Calculated properties

With r2SCAN shifted to the HSE06 gap, we obtain for SrCeAlS4 (P21/m) a long-wavelength refractive index of 2.13, a high-frequency relative permittivity of 4.52, an index of refraction at 589 nm of 2.19, a long-wavelength birefringence of 0.039, a double refraction for 589 nm light of 0.035 and a νd of 24.
With r2SCAN+rVV10 shifted to the HSE06 gap, we obtain for K3BiPu2S6 (C2/m) a long-wavelength refractive index of 2.21, a high-frequency relative permittivity of 4.87, an index of refraction at 589 nm of 2.29, a long-wavelength birefringence of 0.183, a double refraction for 589 nm light of 0.228 and a νd of 18.
Calculations on Rb2LaGaO4 (I-4) with r2SCAN shifted to the HSE06 gap yield a long-wavelength refractive index of 1.74, a high-frequency relative permittivity of 3.04, an index of refraction at 589 nm of 1.77, a long-wavelength birefringence of 0.028, a double refraction for 589 nm light of 0.028 and a νd of 38.
Calculations on BaAg2CuV2O8 (P-1) with r2SCAN shifted to the HSE06 gap yield a long-wavelength refractive index of 2.09, a high-frequency relative permittivity of 4.38, an index of refraction at 589 nm of 2.16, a long-wavelength birefringence of 0.057, a double refraction for 589 nm light of 0.065 and a νd of 22.
Calculations on CsBiVCl6 (P312) with r2SCAN+U+rVV10 shifted to the HSE06 gap yield a long-wavelength refractive index of 1.79, a high-frequency relative permittivity of 3.21, an index of refraction at 589 nm of 1.84, a long-wavelength birefringence of 0.040, a double refraction for 589 nm light of 0.050 and a νd of 22.
With r2SCAN+rVV10 shifted to the HSE06 gap, we obtain for cubic Cs2CuSbCl6 a long-wavelength refractive index of 2.24, a high-frequency relative permittivity of 5.04, an index of refraction at 589 nm of 2.52, a photon energy hν at the 1 per micron onset of direct absorption of 2.83 eV, a computed offset of the absorption onset above the band gap of 1.17 eV and a photon energy hν at the 10 per micron onset of direct absorption of 2.83 eV.
Calculations on CaScF5 (C2/c) with r2SCAN shifted to the HSE06 gap yield a long-wavelength refractive index of 1.43, a high-frequency relative permittivity of 2.03, an index of refraction at 589 nm of 1.43, a long-wavelength birefringence of 0.040, a double refraction for 589 nm light of 0.042 and a νd of 86.
Calculations on CsAg2HfF8 (C2/m) with r2SCAN shifted to the HSE06 gap yield a long-wavelength refractive index of 1.87, a high-frequency relative permittivity of 3.49, an index of refraction at 589 nm of 1.43, a long-wavelength birefringence of 0.817, a double refraction for 589 nm light of 0.514 and a photon energy hν at the 1 per micron onset of direct absorption of 1.04 eV.